{"formula": "Sr4GaBi", "sg": "C2/c", "xc": "r2SCAN+SOC", "density of states N(E) averaged over approximately E_F ± 0.4 eV [states/eV per atom]": 0.650}